Computed values

| formula | space group | method | result | observed |
|---|---|---|---|---|
| SrMg2N2 | #164 | DFT (PBE) | density 3.72 g/cm³; energy above competing phases -17 meV/atom; cohesive energy 3.72 eV/atom | - |
| BaCaSn | #62 | DFT (r2SCAN) | theoretical band gap 0.51 eV | - |
| Ca3Au3Sb4 | #220 | DFT (PBE) | volume 26.2 Å³ per atom | - |
| La2AlO3N | #107 | DFT (r2SCAN) | volume 12.9 Å³ per atom | - |
| TlYSe2 | #166 | hybrid DFT (HSE06) | volume 29.4 Å³ per atom | - |
| KCr2F6 | #225 | DFT (r2SCAN) | net magnetic moment 0.78 μB per atom | - |
| manganic oxide | #43 | r2SCAN+rVV10 | theoretical least direct gap 1.46 eV | Mn2O3 (ζ, perovskite, P-1): band gap 0.45 eV (direct) |
| Li2AgBiI6 | C2 | r2SCAN+rVV10 | net magnetic moment 0.00 μB per atom | - |